Computed values

| Compound | System | Functional | Remark | Result |
|---|---|---|---|---|
| isolated neutral Ni–Cu atom pair | lowest electronic state found, relative to the separate atoms | scalar-relativistic Hartree-Fock | not checked against measurements | interaction energy (1.2 Å apart) 35.28 eV; interaction energy (1.3 Å apart) 22.95 eV; interaction energy (1.4 Å apart) 15.25 eV; interaction energy (1.5 Å apart) 10.21 eV; interaction energy (1.6 Å apart) 6.847 eV; interaction energy (1.8 Å apart) 3.079 eV |
| isolated neutral Cu–Ru atom pair | lowest electronic state found, relative to the separate atoms | scalar-relativistic r2SCAN | not checked against measurements | interaction energy (1.3 Å apart) 28.38 eV; interaction energy (1.4 Å apart) 17.35 eV; interaction energy (1.5 Å apart) 10.37 eV; interaction energy (1.6 Å apart) 5.616 eV; interaction energy (1.8 Å apart) 0.583 eV; interaction energy (2 Å apart) -1.359 eV |
| isolated neutral Mo–Hf atom pair | lowest electronic state found, relative to the separate atoms | scalar-relativistic CCSD(T) | not checked against measurements; lacks spin-orbit coupling, which matters here | interaction energy (1.2 Å apart) 75.14 eV; interaction energy (1.3 Å apart) 44.40 eV; interaction energy (1.4 Å apart) 25.34 eV; interaction energy (1.5 Å apart) 13.64 eV; interaction energy (1.6 Å apart) 6.683 eV; interaction energy (2 Å apart) -2.404 eV |
| isolated neutral Nb–In atom pair | lowest electronic state found, relative to the separate atoms | scalar-relativistic LDA | not checked against measurements | interaction energy (0.8 Å apart) 576.9 eV; interaction energy (0.9 Å apart) 351.2 eV; interaction energy (1 Å apart) 222.5 eV; interaction energy (1.1 Å apart) 145.4 eV; interaction energy (1.2 Å apart) 96.69 eV; interaction energy (1.3 Å apart) 64.47 eV |
| isolated neutral Y–Mo atom pair | lowest electronic state found, relative to the separate atoms | scalar-relativistic r2SCAN | not checked against measurements | interaction energy (2.2 Å apart) -1.444 eV |
| isolated neutral Hf–Ir atom pair | lowest electronic state found, relative to the separate atoms | scalar-relativistic r2SCAN | not checked against measurements | interaction energy (0.45 Å apart) 7333.1 eV; interaction energy (0.5 Å apart) 5154.0 eV; interaction energy (0.6 Å apart) 2602.8 eV; interaction energy (0.7 Å apart) 1405.5 eV; interaction energy (0.8 Å apart) 793.3 eV; interaction energy (0.9 Å apart) 458.9 eV |
| isolated neutral He–Ru atom pair | lowest electronic state found, relative to the separate atoms | scalar-relativistic MP2 | not checked against measurements | interaction energy (2.4 Å apart) 0.208 eV; interaction energy (2.6 Å apart) 0.130 eV; interaction energy (2.8 Å apart) 0.078 eV; interaction energy (3 Å apart) 0.045 eV |
| isolated neutral Mg–La atom pair | lowest electronic state found, relative to the separate atoms | scalar-relativistic LDA | not checked against measurements | interaction energy (2 Å apart) 3.752 eV; interaction energy (2.2 Å apart) 1.555 eV; interaction energy (2.4 Å apart) 0.326 eV; interaction energy (2.6 Å apart) -0.312 eV; interaction energy (2.8 Å apart) -0.601 eV |
| an isolated pair of neutral Cl and Hg atoms | lowest electronic state found, relative to the separate atoms | scalar-relativistic r2SCAN | not checked against measurements | interaction energy (0.3 Å apart) 7933.1 eV; interaction energy (0.35 Å apart) 5347.0 eV; interaction energy (0.4 Å apart) 3715.3 eV; interaction energy (0.45 Å apart) 2637.6 eV; interaction energy (0.5 Å apart) 1917.0 eV; interaction energy (0.6 Å apart) 1082.3 eV |
| isolated neutral Sb–W atom pair | lowest electronic state found, relative to the separate atoms | scalar-relativistic CCSD(T) | not checked against measurements | interaction energy (1 Å apart) 291.3 eV |
| isolated neutral Mg–Pd atom pair | lowest electronic state found, relative to the separate atoms | scalar-relativistic LDA | not checked against measurements | interaction energy (1.1 Å apart) 56.76 eV; interaction energy (1.2 Å apart) 34.86 eV; interaction energy (1.3 Å apart) 21.17 eV; interaction energy (1.4 Å apart) 12.57 eV; interaction energy (1.5 Å apart) 7.107 eV; interaction energy (1.6 Å apart) 3.589 eV |
| isolated neutral Be–Se atom pair | lowest electronic state found, relative to the separate atoms | scalar-relativistic ωB97M-V | not checked against measurements | interaction energy (1.4 Å apart) 1.983 eV; interaction energy (1.5 Å apart) -0.300 eV; interaction energy (1.6 Å apart) -1.667 eV |
| isolated neutral F–S atom pair | lowest electronic state found, relative to the separate atoms | scalar-relativistic PBE0 | not checked against measurements | interaction energy (0.35 Å apart) 951.3 eV; interaction energy (0.4 Å apart) 682.7 eV; interaction energy (0.45 Å apart) 508.9 eV; interaction energy (0.5 Å apart) 391.9 eV; interaction energy (0.6 Å apart) 237.4 eV; interaction energy (0.7 Å apart) 132.2 eV |
| isolated neutral Pd–Ag atom pair | lowest electronic state found, relative to the separate atoms | scalar-relativistic CCSD(T) | not checked against measurements | interaction energy (1 Å apart) 229.3 eV; interaction energy (1.1 Å apart) 148.5 eV; interaction energy (1.2 Å apart) 97.52 eV; interaction energy (1.3 Å apart) 63.04 eV; interaction energy (1.5 Å apart) 26.12 eV; interaction energy (1.6 Å apart) 16.43 eV |
| isolated neutral Be–Xe atom pair | lowest electronic state found, relative to the separate atoms | scalar-relativistic PBE0 | not checked against measurements | interaction energy (0.9 Å apart) 85.38 eV; interaction energy (1 Å apart) 60.14 eV; interaction energy (1.1 Å apart) 42.66 eV; interaction energy (1.2 Å apart) 30.21 eV; interaction energy (1.3 Å apart) 21.36 eV; interaction energy (1.4 Å apart) 15.15 eV |
| isolated neutral Ge–Sn atom pair | lowest electronic state found, relative to the separate atoms | scalar-relativistic MP2 | not checked against measurements | interaction energy (1.4 Å apart) 26.73 eV; interaction energy (1.5 Å apart) 16.56 eV; interaction energy (1.6 Å apart) 9.842 eV; interaction energy (1.8 Å apart) 2.441 eV; interaction energy (2 Å apart) -0.654 eV; interaction energy (2.2 Å apart) -1.727 eV |
| isolated neutral Zn–Hg atom pair | lowest electronic state found, relative to the separate atoms | scalar-relativistic LDA | not checked against measurements | interaction energy (2.4 Å apart) 0.040 eV; interaction energy (2.6 Å apart) -0.174 eV; interaction energy (2.8 Å apart) -0.233 eV |
| isolated neutral Al–I atom pair | lowest electronic state found, relative to the separate atoms | scalar-relativistic Hartree-Fock | not checked against measurements | interaction energy (2 Å apart) -0.064 eV; interaction energy (2.2 Å apart) -1.973 eV |
| an isolated pair of neutral Li and Tl atoms | lowest electronic state found, relative to the separate atoms | scalar-relativistic PBE0 | not checked against measurements; lacks spin-orbit coupling, which matters here | interaction energy (1.3 Å apart) 12.49 eV; interaction energy (1.4 Å apart) 8.610 eV; interaction energy (1.5 Å apart) 5.931 eV; interaction energy (1.6 Å apart) 4.064 eV; interaction energy (1.8 Å apart) 1.848 eV; interaction energy (2 Å apart) 0.635 eV |
| an isolated pair of neutral Ni and Nb atoms | lowest electronic state found, relative to the separate atoms | scalar-relativistic MP2 | not checked against measurements; less sure, as one determinant describes the pair poorly; far from CCSD(T), as second order isn't enough | interaction energy (2 Å apart) -5.203 eV |
| isolated neutral Se–Pb atom pair | lowest electronic state found, relative to the separate atoms | scalar-relativistic Hartree-Fock | not checked against measurements | interaction energy (0.8 Å apart) 634.7 eV; interaction energy (0.9 Å apart) 391.5 eV; interaction energy (1 Å apart) 244.5 eV |
| isolated neutral Cl–Ba atom pair | lowest electronic state found, relative to the separate atoms | scalar-relativistic ωB97M-V | not checked against measurements | interaction energy (0.6 Å apart) 959.1 eV; interaction energy (0.7 Å apart) 580.7 eV; interaction energy (0.8 Å apart) 377.8 eV; interaction energy (0.9 Å apart) 256.1 eV; interaction energy (1 Å apart) 176.8 eV; interaction energy (1.1 Å apart) 122.5 eV |
| an isolated pair of neutral F and Ni atoms | lowest electronic state found, relative to the separate atoms | scalar-relativistic CCSD(T) | not checked against measurements | interaction energy (0.9 Å apart) 51.02 eV; interaction energy (1 Å apart) 28.56 eV; interaction energy (1.1 Å apart) 14.53 eV; interaction energy (1.2 Å apart) 6.004 eV; interaction energy (1.3 Å apart) 0.975 eV; interaction energy (1.4 Å apart) -1.873 eV |
| isolated neutral In–Hf atom pair | lowest electronic state found, relative to the separate atoms | scalar-relativistic PBE0 | not checked against measurements | interaction energy (0.9 Å apart) 418.2 eV; interaction energy (1 Å apart) 262.2 eV |
| isolated neutral K–Cu atom pair | lowest electronic state found, relative to the separate atoms | scalar-relativistic MP2 | not checked against measurements | interaction energy (1.8 Å apart) 1.621 eV; interaction energy (2 Å apart) 0.173 eV; interaction energy (2.2 Å apart) -0.662 eV |
| an isolated pair of neutral Zn and Ba atoms | lowest electronic state found, relative to the separate atoms | scalar-relativistic r2SCAN | not checked against measurements | interaction energy (2.2 Å apart) 2.178 eV; interaction energy (2.4 Å apart) 1.139 eV; interaction energy (2.6 Å apart) 0.576 eV; interaction energy (2.8 Å apart) 0.192 eV; interaction energy (3 Å apart) 0.019 eV; interaction energy (3.25 Å apart) -0.025 eV |
| an isolated pair of neutral Se and Tl atoms | lowest electronic state found, relative to the separate atoms | scalar-relativistic r2SCAN | not checked against measurements | interaction energy (0.8 Å apart) 612.6 eV; interaction energy (0.9 Å apart) 376.1 eV; interaction energy (1 Å apart) 233.0 eV |
| isolated neutral O–Tc atom pair | lowest electronic state found, relative to the separate atoms | scalar-relativistic PBE0 | not checked against measurements | interaction energy (0.45 Å apart) 937.3 eV; interaction energy (0.5 Å apart) 695.6 eV; interaction energy (0.6 Å apart) 384.9 eV; interaction energy (0.7 Å apart) 208.4 eV; interaction energy (0.8 Å apart) 112.6 eV; interaction energy (0.9 Å apart) 60.79 eV |
| isolated neutral He–Ta atom pair | lowest electronic state found, relative to the separate atoms | scalar-relativistic PBE0 | not checked against measurements | interaction energy (0.35 Å apart) 664.0 eV; interaction energy (0.4 Å apart) 469.6 eV; interaction energy (0.45 Å apart) 339.0 eV; interaction energy (0.5 Å apart) 248.8 eV |
| isolated neutral Ar–Ga atom pair | lowest electronic state found, relative to the separate atoms | scalar-relativistic LDA | not checked against measurements | interaction energy (1.8 Å apart) 3.770 eV; interaction energy (2 Å apart) 1.718 eV; interaction energy (2.2 Å apart) 0.725 eV; interaction energy (2.4 Å apart) 0.243 eV; interaction energy (2.6 Å apart) 0.019 eV; interaction energy (2.8 Å apart) -0.073 eV |
| isolated neutral S–Fe atom pair | lowest electronic state found, relative to the separate atoms | scalar-relativistic ωB97M-V | not checked against measurements | interaction energy (0.5 Å apart) 822.4 eV; interaction energy (0.6 Å apart) 477.0 eV; interaction energy (0.7 Å apart) 279.1 eV; interaction energy (0.8 Å apart) 158.7 eV; interaction energy (0.9 Å apart) 92.70 eV; interaction energy (1 Å apart) 56.78 eV |
| isolated neutral Tc–Cd atom pair | lowest electronic state found, relative to the separate atoms | scalar-relativistic Hartree-Fock | not checked against measurements | interaction energy (0.8 Å apart) 582.2 eV; interaction energy (0.9 Å apart) 352.3 eV; interaction energy (1 Å apart) 222.5 eV; interaction energy (1.1 Å apart) 145.9 eV; interaction energy (1.2 Å apart) 98.62 eV; interaction energy (1.3 Å apart) 68.20 eV |